First-principles data

At the r2SCAN level, FeZr$_4$N$_2$ (Cmcm) shows a magnetic moment of 0.00 μB per atom.
At the r2SCAN level, W$_3$TiP$_4$ (Pm) shows a magnetic moment of 0.00 μB per atom.
According to r2SCAN, ZnCu$_2$GeTe$_2$S$_2$ (Pmn2$_1$) has a magnetic moment of 0.00 μB per atom.
According to r²SCAN+rVV10, Bi$_3$AsTe$_2$ (C2/c) has a magnetic moment of 0.00 μB per atom.
According to HSE06, Na2CrF4 (P21/c) (remark: the magnetic order is undecided) has a magnetic moment of 0.57 μB per atom.
According to r2SCAN, TiHfN$_2$ (R$\bar{3}$m) has a magnetic moment of 0.00 μB per atom.
At the r²SCAN0 level, Zn$_2$Ge$_3$O$_8$ (P4$_3$32) shows a magnetic moment of 0.00 μB per atom.
According to r2SCAN, Sc3ReO (C2/m) has a magnetic moment of 0.00 μB per atom.